{"compound": "Pb2SeTe", "space_group": "Pm", "system": "-1.5% biaxial strain in the (010) plane", "method": "DFT-PBE", "mean electron effective mass [m_e]": 0.18}
{"compound": "Ca3F8Pb", "space_group": "Cmmm", "system": "-1.5% biaxial strain in the (001) plane", "method": "DFT-PBE", "longest distance from Pb to its first shell of neighbours [Å]": 2.522, "strain normal to the (001) plane [%]": 1.551}
{"compound": "rutile TiO2", "space_group": "P42/mnm", "method": "DFT (LDA)", "calculated smallest direct gap [eV]": 1.812, "expt.": "smallest direct gap = 3.2 eV (rutile)"}
{"compound": "WMoO6", "space_group": "Amm2", "system": "+1.5% uniaxial strain along [010]", "method": "DFT (LDA)", "remark": "doubtful", "hole mass (harmonic mean over directions) [m_e]": 1.614}